| compound | symmetry | theory | remark | result |
|---|---|---|---|---|
| monoclinic Au3BiSe4 | C2/m, No. 12 | PET-OMAD-S (machine-learned potential) | - | formation energy from the elements -0.1 eV atom⁻¹ |
| CuCNSe | P63mc | r²SCAN | without LO-TO splitting | highest phonon wavenumber at q = 0 (without LO–TO splitting) 2194 cm^-1 |